Zr2P2S [I4/mmm, No. 139] / PET-MAD-S 1.6 (machine-learned potential) (remark: doubtful: the cell is unstable against strain in DFT) / second-order elastic constant C11 45.69 GPa / second-order elastic constant C12 117.7 GPa / second-order elastic constant C13 55.26 GPa / second-order elastic constant C33 65.48 GPa / second-order elastic constant C44 10.48 GPa
SrGaB2O6 [R-3, No. 148] / GGA-PBEsol / volume 11.3 Å^3/atom